Computed values

orthorhombic CaRu2C2 (space group Fddd) by DFT-r2SCAN -> distance between the nearest ruthenium and carbon atoms 2.00 Å, distance between the nearest calcium and carbon atoms 2.84 Å